Simulation summary

compound	symmetry	functional	remark	ΔE_mix vs. C2/m CoSeBr and C2/m CoSeCl [meV/atom]
Br1 Cl1 Co2 Se2	P-1	rev-vdW-DF2	doubtful: it includes the strain energy of another functional's geometry	0.752